[LAK] Al₂HfTi in Cmmm, no. 65: calculated energy gap = 0.0 eV
[rSCAN] RbKPdBr4 in Pmmm, +1.12% shear strain between [001] and [100]: E_strained − E_unstrained = 0.094 meV/atom, shear stress = 0.075 GPa
[r2SCAN] AlGaLa₂ in C2, no. 5: average DOS within approximately ±0.4 eV of the Fermi level = 0.935 states/eV per atom
[HISS] BaAg2SnS4 in I222: calculated direct band gap = 2.625 eV
[HSE06] Ba₂OSnSr in P4/mmm, no. 123: lowest ω_opt(Γ) (< 0 if imaginary) = 55.16 cm⁻¹
[mTASK] BeSeTeZn in P3m1, no. 156: m_h* (harmonic average over directions) = 0.383 m₀
[LDA] Li4S3OH4 in Pm: m_h* (harmonic average over directions) = 0.862 m₀
[r2SCAN] CdMgSSe in Cc, no. 9: mean electronic dielectric constant ε_∞ = 4.836, long-wavelength refractive index n_∞ averaged over polarisation directions = 2.199